Q: What does r2SCAN+SOC give for PtAu2Zn in P4/mmm?
A: The mean density of states in a window of roughly ±0.4 eV centred on EF is 0.185 states/eV per atom.

Q: What does r2SCAN+SOC give for Hf2Ge in I4/mcm?
A: The mean density of states in a window of roughly ±0.4 eV centred on EF is 0.380 states/eV per atom.

Q: What does mBEEF give for the point defect Cl_O (site 1 of 3) in triclinic double perovskite Sr2MgMoO6 (1 in 24) (remark: doubtful)?
A: The total magnetic moment per cell is 0.105 μ_B and the largest atomic spin magnetic moment is 0.330 μ_B.

Task: estimate the DFT-LDA result for LaScP2 in R-3m (remark: doubtful: it includes the strain energy of another functional's geometry).
Answer: formation energy from the elements -1.53 eV/atom

Q: What does HSE06 hybrid DFT give for the point defect Sn_Al (next to 11 Al and 1 Ni) in NiAl8 in I4/mmm (1 in 24) (remark: doubtful)?
A: The energy of substitution is 0.87 eV.

Q: What does r2SCAN meta-GGA give for the point defect V_Hf^{0} (next to 2 Hf, 2 In and 10 Zn) in Hf2Zn3In in Fmmm (36-atom cell)?
A: The mean density of states in a window of roughly ±0.4 eV centred on EF is 0.464 states/eV per atom.

Q: What does BLYP give for SnSi3C in Cm?
A: The mean density of states in a window of roughly ±0.4 eV centred on EF is 0.258 states/eV per atom.

Q: What does r2SCAN meta-GGA give for the (100) surface of NaAlSi in P4/nmm (8.2 Å film)?
A: The CBM depth below vacuum is 3.19 eV.